Computed values

| compound | space group | system | method | result |
|---|---|---|---|---|
| ZrTi2VSi2Ge2 | Pmmm | 2 + 2 superlattice | r²SCAN+rVV10 | computed band gap Eg 0.0 eV |
| InSe | - | freestanding sheet, bilayer, one layer rotated by 180°, Se at the hollow site | PBE+D3(BJ) | unit cell dimension a 4.021 Å; nearest-neighbor distance averaged over all atoms 2.656 Å; thickness t measured between outermost atomic centres 13.63 Å; center-to-center interlayer distance 8.254 Å |
| CdZn3SeSTe2 | P3m1 | 1 + 1 superlattice | optB86b-vdW | V/N 26 Å³/atom |
| rhombohedral AlInGa₂SbAs₃ | R3m | SL with (m, n) = (2, 2) | PBE | V/N 27 Å³/atom |